{"compound": "CH₃C(C)CHC(CH₂)CH₂/Ru(10-15) adsorption system", "method": "optB88-vdW//rev-vdW-DF2", "remark": "the same calculation in rev-vdW-DF2 missed its lab check", "formation energy w.r.t. CH₄(g) + H₂(g) [eV]": 4.65}